DFT (LDA) predicts that V5Mo (Cmmm, No. 65) has a cell volume per atom of 13.0 Å³ per atom. DFT-PBEsol gives Hf3WO8 (Immm, No. 71) a cell volume per atom of 12.2 Å³ per atom. DFT-r2SCAN gives Ba2Sr2SSe3 (Pmmm) a cell volume per atom of 33.1 Å³ per atom. DFT-r2SCAN gives ordered BeSe0.4Te0.6 (I-4m2, No. 119) (external pressure of 6 GPa) a cell volume per atom of 18.9 Å³ per atom. MS-PBEl gives CaPtSiN (P4/nmm, No. 129) a cell volume per atom of 16.1 Å³ per atom. DFT-r2SCAN gives B4PAsSb2 (Pmm2, No. 25) (external pressure of 6 GPa) a cell volume per atom of 14.6 Å³ per atom. vdW-DF3-opt1 predicts that Rb2InBiCl6 (R3, No. 146) (remark: doubtful: it relaxed to a cell whose proportions differ from the given one's by over 8%) has a cell volume per atom of 32.8 Å³ per atom. DFT-PBEsol gives V3InO6 (R3, No. 146) a cell volume per atom of 10.5 Å³ per atom.